| formula | case | method | remark | shortest Nb-Nb distance within the cluster [Å] | shortest distance to a surface H atom [Å] | net Bader charge on the cluster [e] | net Hirshfeld spin moment on the cluster [μB] | adhesion energy against the free cluster frozen in this shape (positive if bound) [eV] |
|---|---|---|---|---|---|---|---|---|
| 3-atom Nb cluster on β-Si₃N₄(101̄0) with 4.5 NH₂ and 4.5 NH per nm² | most stable three-dimensional or standing geometry | r2SCAN+rVV10 | may include a change of the surface itself | 2.17 | 2.17 | 0.32 | 0.9 | 3.17 |